Calculated properties

According to B2GP-PLYP-D3(BJ)//ωB97X-D3(BJ), the gas-phase dissociative electron attachment e⁻ + BMe2(NHtBu) → BMe2⁻ + NHtBu (remark: not checked against measurements) has a thermodynamic threshold (T = 0 K) of 5.51 eV.
At the r²SCAN-D4//ωB97X-D3(BJ) level, the gas-phase ion-pair formation e⁻ + Ir(OMe)2 → Ir(OMe)⁻ + OCH3⁺ (rearranged) + e⁻ (remark: not checked against measurements; a ground state's spin is unsure) shows a thermodynamic threshold (T = 0 K) of 9.77 eV.
At the CCSD(T)//ωB97X-D3(BJ) level, TiF$_{3}$⁺ formation from gas-phase TiF$_{4}$ (e⁻ + TiF$_{4}$ → TiF$_{3}$⁺ + F + 2e⁻) (remark: not checked against measurements) shows a thermodynamic threshold (T = 0 K) of 15.17 eV.
According to B2GP-PLYP-D3(BJ)//ωB97X-D3(BJ), the gas-phase dissociative ionization e⁻ + AlCl2(NHtBu) → AlCl2⁺ + NHtBu + 2 e⁻ (remark: not checked against measurements) has a thermodynamic threshold (T = 0 K) of 12.12 eV.
According to r²SCAN-D4//ωB97X-D3(BJ), the gas-phase dissociative ionization e⁻ + InH2(NEt2) → InH2⁺ + NEt2 + 2 e⁻ (remark: not checked against measurements) has a thermodynamic threshold (T = 0 K) of 9.21 eV.
According to CCSD(T)//ωB97X-D3(BJ), the gas-phase dissociative ionization e⁻ + AsF2Cl → AsF2 + Cl⁺ + 2 e⁻ (remark: not checked against measurements) has a thermodynamic threshold (T = 0 K) of 16.36 eV.
At the ωB97M-V//ωB97X-D3(BJ) level, the gas-phase dissociative electron attachment e⁻ + GeH2Me2 → GeHMe2⁻ + H (remark: not checked against measurements) shows a thermodynamic threshold (T = 0 K) of 2.32 eV.
According to CCSD(T)//ωB97X-D3(BJ), the gas-phase dissociative electron attachment e⁻ + CoI(CO)2 → Co(CO)2⁻ + I (remark: not checked against measurements; a ground state's spin is unsure) has a thermodynamic threshold (T = 0 K) of 1.87 eV.
At the PBE0-D3(BJ)//ωB97X-D3(BJ) level, the F⁻ + TiH$_{2}$F⁺ (rearranged) ion-pair channel of gas-phase TiH$_{2}$F$_{2}$ under electron impact (remark: not checked against measurements) shows a thermodynamic threshold (T = 0 K) of 10.22 eV.
At the r²SCAN-D4//ωB97X-D3(BJ) level, the gas-phase dissociative ionization e⁻ + InMe2(NiPr2) → InMe(NiPr2) + CH3⁺ + 2 e⁻ (remark: not checked against measurements) shows a thermodynamic threshold (T = 0 K) of 12.56 eV.
According to PBE0-D3(BJ)//ωB97X-D3(BJ), the gas-phase DEA reaction e⁻ + TiS → Ti⁻ + S (remark: not checked against measurements) has a thermodynamic threshold (T = 0 K) of 4.52 eV.
According to B2GP-PLYP-D3(BJ)//ωB97X-D3(BJ), the formation of the SF$_{4}$⁺/O⁻ ion pair in electron collisions with free SOF$_{4}$ molecules (remark: not checked against measurements) has a thermodynamic threshold (T = 0 K) of 13.91 eV.
At the CCSD(T)//ωB97X-D3(BJ) level, SiO(OH)⁺ formation from gas-phase Si(O)H(OH) (e⁻ + Si(O)H(OH) → SiO(OH)⁺ + H + 2e⁻) (remark: not checked against measurements) shows a thermodynamic threshold (T = 0 K) of 12.85 eV.
At the PBE0-D3(BJ)//ωB97X-D3(BJ) level, the gas-phase dissociative ionization e⁻ + TiCl2Br2 → TiCl2Br + Br⁺ + 2 e⁻ (remark: not checked against measurements) shows a thermodynamic threshold (T = 0 K) of 14.90 eV.
According to CCSD(T)//ωB97X-D3(BJ), gas-phase dissociative attachment (e + SbO$_{2}$(OH) → OH⁻ + SbO$_{2}$) (remark: not checked against measurements) has a thermodynamic threshold (T = 0 K) of 1.25 eV.
According to B2GP-PLYP-D3(BJ)//ωB97X-D3(BJ), the gas-phase dissociative electron attachment e⁻ + BEt2Cl → BEtCl + C2H5⁻ (remark: not checked against measurements) has a thermodynamic threshold (T = 0 K) of 4.57 eV.
According to CCSD(T)//ωB97X-D3(BJ), the LuF + F⁻ channel of DEA to gaseous LuF$_{2}$ (remark: not checked against measurements) has a thermodynamic threshold (T = 0 K) of 2.37 eV.
According to PBE0-D3(BJ)//ωB97X-D3(BJ), the gas-phase dissociative ionization e⁻ + Hguan → (CH3)2NC(NH)NCH(CH3)2 + iPr⁺ + 2 e⁻ (parent molecule: N,N'-diisopropyl-N'',N''-dimethylguanidine) has a thermodynamic threshold (T = 0 K) of 10.51 eV.
According to r²SCAN-D4//ωB97X-D3(BJ), the ZrF$_{3}$(C$_{2}$H$_{4}$) + F⁻ channel of DEA to gaseous ZrF$_{4}$(C$_{2}$H$_{4}$) (remark: not checked against measurements) has a thermodynamic threshold (T = 0 K) of 2.56 eV.
According to B2GP-PLYP-D3(BJ)//ωB97X-D3(BJ), the gas-phase dissociative ionization e⁻ + VO(OMe)3 → V(OMe)3⁺ + O + 2 e⁻ (remark: not checked against measurements) has a thermodynamic threshold (T = 0 K) of 13.20 eV.
At the r²SCAN-D4//ωB97X-D3(BJ) level, the gas-phase dissociative ionization e⁻ + HfI → Hf + I⁺ + 2 e⁻ (remark: not checked against measurements; includes a large, rough spin-orbit shift; an atom's spin-orbit lowering may be too small) shows a thermodynamic threshold (T = 0 K) of 13.88 eV.
According to ωB97M-V//ωB97X-D3(BJ), dissociative electron capture by gaseous TaF$_{2}$(OH) to give TaF(OH)⁻ and atomic fluorine (remark: not checked against measurements; a ground state's spin is unsure) has a thermodynamic threshold (T = 0 K) of 5.63 eV.
According to B2GP-PLYP-D3(BJ)//ωB97X-D3(BJ), the gas-phase ion-pair formation e⁻ + GeMe3(OMe) → GeMe2(OMe)⁺ + CH3⁻ + e⁻ (remark: not checked against measurements) has a thermodynamic threshold (T = 0 K) of 9.68 eV.
At the r²SCAN-D4//ωB97X-D3(BJ) level, dissociative electron capture by gaseous SnCl$_{3}$Br to give SnCl$_{3}$⁻ and atomic bromine (remark: not checked against measurements) shows a thermodynamic threshold (T = 0 K) of -1.01 eV.
At the r²SCAN-D4//ωB97X-D3(BJ) level, the formation of the GeFBr$_{2}$⁺/Br⁻ ion pair in electron collisions with free GeFBr$_{3}$ molecules (remark: not checked against measurements) shows a thermodynamic threshold (T = 0 K) of 8.43 eV.
At the PBE0-D3(BJ)//ωB97X-D3(BJ) level, the gas-phase ion-pair formation e⁻ + AlH3(NHMe2) → AlH2(NHMe2)⁺ + H⁻ + e⁻ (remark: not checked against measurements) shows a thermodynamic threshold (T = 0 K) of 8.35 eV.
At the r²SCAN-D4//ωB97X-D3(BJ) level, the MoF$_{3}$ + Cl⁻ channel of DEA to gaseous MoF$_{3}$Cl (remark: not checked against measurements) shows a thermodynamic threshold (T = 0 K) of -0.05 eV.
According to ωB97M-V//ωB97X-D3(BJ), the dipolar dissociation (DD) channel e⁻ + GeF(NH$_{2}$) → [NH$_{2}$]⁻ + [GeF]⁺ + e⁻ (gas phase) (remark: not checked against measurements) has a thermodynamic threshold (T = 0 K) of 10.62 eV.
According to CCSD(T)//ωB97X-D3(BJ), gas-phase dissociative attachment (e + TiCl$_{2}$(OH)$_{2}$ → OH⁻ + TiCl$_{2}$(OH)) (remark: not checked against measurements; some of this molecule's thresholds have a large triples correction) has a thermodynamic threshold (T = 0 K) of 2.73 eV.
At the CCSD(T)//ωB97X-D3(BJ) level, the gas-phase dissociative ionization e⁻ + RuMe → Ru + CH3⁺ + 2 e⁻ (remark: not checked against measurements; an atom's spin-orbit lowering may be too small) shows a thermodynamic threshold (T = 0 K) of 12.04 eV.
At the PBE0-D3(BJ)//ωB97X-D3(BJ) level, the gas-phase ion-pair formation e⁻ + Si(CH2tBu)(OMe)3 → Si(CH2tBu)(OMe)2⁺ + OCH3⁻ + e⁻ (remark: not checked against measurements) shows a thermodynamic threshold (T = 0 K) of 9.24 eV.
According to ωB97M-V//ωB97X-D3(BJ), the gas-phase electron-impact dissociative ionization SnI$_{4}$ + e⁻ → I⁺ + SnI$_{3}$ + 2e⁻ (remark: not checked against measurements) has a thermodynamic threshold (T = 0 K) of 12.53 eV.